Compound  Space group  Case  Method  Remark  Result
MoSeTe  Pnma  2D slab, 2 monolayers  HSE06  -  CBM depth below vacuum 3.74 eV
NbVO5  Cm  -  RPBE  doubtful: it includes the strain energy of another functional's geometry  formation enthalpy -2.36 eV/atom